First-principles data

With mBEEF, we obtain for Zn substituting for Mg (next to 3 Se and 1 Te) in Mg2Cd4Se3Te3 in Cm (1 in 6) (remark: doubtful: it includes the strain energy of another functional's geometry) a substitution energy E_sub of 1.51 eV.
With DFT-r2SCAN, we obtain for Pb4Sn4Se2SbTe5 in R3m (middle pair) an a-axis lattice constant of 8.877 Å, a c lattice constant of 45.05 Å and a d_min(Sb–Sb) of 6.303 Å.
Calculations on Al substituting for Zn (site 2 of 2) in CdZnO2 in P2 (1 in 6) with PET-OMAD-S+D3(BJ) (machine-learned potential) yield a substitution energy E_sub of -3.76 eV.
Calculations on Sn on the Al site (Sn_Al) (6-fold site) in a sheet of Al2S3 (1 in 8) with DFT-PBEsol yield an E_vac − EF of 5.00 eV.
Calculations on Rb2LiIrH6(11-20) in P-3m1 (8.9 Å film) with TASK yield a VBM depth below vacuum of 4.00 eV.
With DFT-HSE06, we obtain for Lu on the Y site (Lu_Y) in Y3Pt2Au3 in P31m (1 in 9) a substitution energy E_sub of 0.04 eV.
With DFT-PBEsol, we obtain for Sb on the C site (Sb_C) in 3R beta-CuCNS in R3m (1 in 8) a substitution energy E_sub of 2.35 eV.
With DFT-HSE06, we obtain for CoTiRhSe4(010) in Cm (5.2 Å film) a total magnetic moment per atom of 0.38 Bohr magnetons per atom.
With DFT-r2SCAN, we obtain for a neutral O vacancy (site 1 of 5) in LuScHfO5 in Cmc21 (32-atom cell) an average outward relaxation of the first-neighbor shell around the defect of -0.006 Å and a maximum atomic displacement in the host lattice of 0.089 Å.
Calculations on Cs4CuNi3As4 in P1 with PET-OMat-S (machine-learned potential) yield an enthalpy of formation of -0.33 eV per atom.
Calculations on a 2D sheet of WSnS2Se2 in Cm (2 layers) with r2SCAN-L yield an electronic DOS in a window of about ±0.2 eV centered on the Fermi energy of 0.322 states/eV per atom.
With DFT-PBEsol, we obtain for LiGeBiTe3(11-20) in P3m1 (8.5 Å film) a VBM depth below vacuum of 4.63 eV.